formula, case, method, remark, enthalpy at 298 K relative to the separated reactants [kJ/mol]
the product complex of the gas-phase ligand exchange Cu(acac)2 + AlH(CH3)2 → CuH(acac) + Al(acac)(CH3)2, doublet; acac: acetylacetonate, ωB97M-V//ωB97X-D3(BJ), not checked against measurements, -172.5